RPBE ΔSCF on r2SCAN+rVV10 geometries predicts that a surface Ru atom (bonded to 6 Al and 4 Ru, and to N of the adsorbate; 0.2 Å above the adsorbate-free surface's top heavy atom) beside intact adsorbed HNMe2 on clean RuAl(110) (coverage 1.00 per nm²) (remark: its lab check passed, but had no case like this) has a XPS chemical shift of Ru 3d5/2 from the substrate component of 0.20 eV.